DFT results

Formula & Space group & Case & Method & Remark & Result \\
\hline
Ge(110) surface with all other surface sites capped by H & - & reaction SiH3* + H* → SiH2* + H2(g) (elimination from an adsorbed fragment; the group's H leaves with the other site's H) at two bonded surface atoms (Ge-SiH3 and Ge-H), 1.36 nm² surface cell & r2SCAN+rVV10 & not checked against measurements; other bonds change too & reverse reaction barrier relative to the adsorbed product state 0.63 eV \\
elementary step H2O* → OH* + H* on the Al-terminated (110) surface of γ-TiAl & - & - & r2SCAN+rVV10//rev-vdW-DF2 & the same calculation in rev-vdW-DF2 missed its lab check; the slab's lower magnetic state isn't used & ETS − EIS, with the adsorbed reactant as initial state 0.40 eV; transition-state level on the energy profile, with the gas-phase reactant as zero -0.24 eV \\
bare m-ZrO2(-111) surface & - & F atom (bonded to 2 Zr of the surface) of reacted ClF3 (split into ClF (on O and Zr) and 2 × F (on Zr)), at a coverage of 0.75/nm² & r2SCAN ΔSCF on r2SCAN+rVV10 geometries & its lab check passed, but had no case like this; other products may be lower & F 1s XPS binding energy referred to the vacuum level of the surface before adsorption and calibrated to a single measured peak 689.62 eV \\
wurtzite AlN & #186 & N_i–N_i, q = 0 & DFT (r2SCAN) & - & q_Bader(N) for one atom 0.6 Å from the defect center (lower of 2 distinct values at this distance) -0.83 e; Bader charge of one N atom 0.6 Å from the defect center (higher value of the 2 types at that distance) -0.58 e; atoms-in-molecules (AIM) charge of one nitrogen atom 1.7 Å from the defect's center -1.44 e; atoms-in-molecules (AIM) charge of one aluminum atom 2.0 Å from the defect's center 2.41 e; atoms-in-molecules (AIM) charge of one aluminum atom 2.1 Å from the defect's center 2.38 e; atoms-in-molecules (AIM) charge of one aluminum atom 2.3 Å from the defect's center 2.42 e \\
reaction Rh(C2H4)2(Cp)* → Rh(cyclo[CCHCHCHCH])(C2H4)2* + H* on Rh(111) precovered with 12.7 H per nm² & - & surface cell area 1.57 nm² & RPBE//rev-vdW-DF2 & any barrier to entering the layer is left out & transition-state level on the energy profile, with the gas-phase reactant as zero 0.96 eV \\
V/1H-TaS2 monolayer with one upper-face S monovacancy (one V atom, no substrate) & - & adatom site after deposition from below & rev-vdW-DF2 & - & Bader charge of V 1.01 e; Hirshfeld magnetic moment of V 0.52 μB; total spin magnetic moment 0.82 μB; closest V–S distance 2.21 Å; closest V–Ta distance 2.80 Å \\
clean Cu(111) & - & reaction [CH3S]* + Hf(NMe2)4 → NMe2* + [CH3S]Hf(NMe2)3 (Hf(NMe2)4 = tetrakis(dimethylamido)hafnium) at a full inhibitor layer of methanethiol (bound by MeSH → CH3S* + ½ H2; 6.1 per nm²), 1.48 nm² supercell & r2SCAN+rVV10 & an unconfirmed saddle & QTAIM charge of the reacting Cu atom at the transition state 0.23 e; QTAIM charge of the reacting S atom at the transition state -0.53 e; QTAIM charge of the reacting Hf atom at the transition state 2.37 e; QTAIM charge of the reacting N atom at the transition state -1.10 e \\
CH3NC(CH2)NCH2 on Si-terminated NiSi2(111) & - & - & optB88-vdW//rev-vdW-DF2 & the same calculation in rev-vdW-DF2 missed its lab check & reaction energy to form it from the gases CH4, NH3 and H2 4.00 eV \\